DFT results

According to LDA+SOC, a (0001) film of HfTa2Nb2 (about 10 Å thick (on the ordered crystal's own axes), with V for the outermost Ta) has a N(E) within ~0.2 eV of E_F of 1.475 states/eV per atom, a largest on-site spin moment of 1.128 μB and a maximum absolute m_orb over all atomic sites of 0.052 μB.
According to r2SCAN+rVV10, a (11-20) slab of δ-Al3Ni2 (6.0 Å film) (remark: doubtful) has a N(E) within ~0.2 eV of E_F of 0.476 states/eV per atom.